According to r²SCAN+rVV10, C16H16O2 (P21/c, monoclinic) has an atomic volume of 8.7 Å3/atom. According to DFT-r2SCAN, Mg5AgIn (P4/mmm, tetragonal) has an atomic volume of 22.4 Å3/atom. At the DFT-r2SCAN level, VCr2Pd8 (C2/m, monoclinic) shows an atomic volume of 14.7 Å3/atom. At the DFT-r2SCAN level, Y6Si2TeS3 (C2/m) shows an atomic volume of 24.0 Å3/atom. According to r²SCAN+rVV10, Ba8BiSb3Br4 (R-3m, rhombohedral) has an atomic volume of 41.8 Å3/atom. At the r²SCAN+rVV10 level, K2TlLaBr6 (R3, rhombohedral) shows an atomic volume of 39.1 Å3/atom. According to DFT-r2SCAN, La4CoCu2 (C2/m) has an atomic volume of 27.3 Å3/atom. At the DFT-r2SCAN level, FeCoP6 (C2/m, monoclinic) shows an atomic volume of 14.4 Å3/atom. At the DFT-r2SCAN level, Ta2CoAl3 (R-3m, rhombohedral) shows an atomic volume of 14.6 Å3/atom. According to DFT-r2SCAN, WMnB (C2/m) has an atomic volume of 11.1 Å3/atom. At the DFT-r2SCAN level, Ca2MgF6 (P42/mnm, tetragonal) shows an atomic volume of 14.0 Å3/atom. According to r²SCAN+rVV10, AgCdCl4 (P21/c) has an atomic volume of 24.0 Å3/atom. According to DFT-r2SCAN, CoNiSi (Pnma, orthorhombic) has an atomic volume of 10.6 Å3/atom. According to r²SCAN+rVV10, Ra2ThS4 (Pbam) has an atomic volume of 32.1 Å3/atom. At the DFT-r2SCAN level, Pd3PtZn (C2/c) shows an atomic volume of 14.7 Å3/atom. According to DFT-r2SCAN, Gd3TaO7 (Cmcm, orthorhombic) has an atomic volume of 13.5 Å3/atom.